Simulation summary

Q: What does r2SCAN meta-GGA give for substitutional nitrogen (N_O) with additional hydrogen near the a-Al2O3/a-InGaZnO4 heterointerface (2.7 Å into the a-InGaZnO4 from interface 2) (remark: one site in one model; its depth differs with its charge; this method missed its lab check)?
A: The O-H bond length, charge state +3 is 1.022 angstrom, the harmonic O-H stretching-mode wavenumber (q = +3) is 2616 cm-1, the harmonic O-D stretch wavenumber at charge state +3 is 1904 cm-1 and the anharmonic O-D stretch wavenumber at charge state +3 is 1571 cm-1.